Simulation summary

AM05 run on TaRuRhGa (I-4m2), (100) surface, 6.2 Å film finished: N(E) within ~0.2 eV of EF = 0.902 states/eV per atom
vdW-DF run on LaPd2Au (Pmma) finished: N(E) within ~0.2 eV of EF = 0.299 states/eV per atom
HSE06 run on Ag3 Al2 Cu1, slab cut parallel to the (110) plane, ~9 Å thick, indexed on the ordered crystal's axes, outermost Ag replaced by Pt (remark: doubtful) finished: N(E) within ~0.2 eV of EF = 0.218 states/eV per atom
PBEsol run on In2 La1 Y3(110) (Pmc2_1), t_film = 14.0 Å finished: N(E) within ~0.2 eV of EF = 1.145 states/eV per atom
r²SCAN+rVV10 run on La1 N1 Ni1 Si1(100) (P4/nmm), t_film = 5.7 Å finished: N(E) within ~0.2 eV of EF = 0.443 states/eV per atom
PBEsol run on Au2Cu2Sn3Bi (P3m1), (11-20) surface, 10.7 Å film finished: N(E) within ~0.2 eV of EF = 0.474 states/eV per atom
r2SCAN run on Ti3Fe2Ga (P4/mmm), (110) surface, 8.2 Å film finished: N(E) within ~0.2 eV of EF = 0.594 states/eV per atom
r²SCAN+D3(BJ)-ATM run on C1 N2 Nb1 Ti2(110) (I4/mmm), t_film = 8.6 Å finished: N(E) within ~0.2 eV of EF = 0.426 states/eV per atom